Simulation summary

| crystal | system | functional | remark | result |
|---|---|---|---|---|
| bare α-Al2O3(0001) | reaction SiCl4 → SiCl3* + Cl* (dissociative adsorption), lateral cell size 1.37 nm² | transition-state theory on HSE06-D3(BJ)//r²SCAN+rVV10 | r2SCAN+rVV10 missed its lab check on barriers | lg(k/s⁻¹) for passage over the barrier from the adsorbed state at 300 °C 5.5; lg(k/s⁻¹) for passage over the barrier from the adsorbed state at 400 °C 6.5 |
| Si dangling bond back-bonded to two Si and one O near the interface of the Al$_{2}$O$_{3}$/SiO$_{2}$/Si(001) stack | 0.5 Å into the Si from interface 1, the upper (001) face of Si against SiO2, total charge 0, reaction: Si• + H2 → Si-H + H | RPBE | one path at one site in one model; the same calculation in HSE06 missed its lab check | asymptotic reaction energy (separated reactants to separated products) 1.13 eV |